Task: estimate the DFT-HSE06 result for Cs3In3Sb2 (#166) (remark: doubtful: the average over energy may be far from the value at the Fermi level itself, and can even change the other way).
Answer: density of electronic states g(E) within roughly 0.2 eV on either side of the Fermi level 0.921 states/eV per atom

Task: estimate the WC result for BaZnCu2P2 (#164).
Answer: density of electronic states g(E) within roughly 0.2 eV on either side of the Fermi level 0.136 states/eV per atom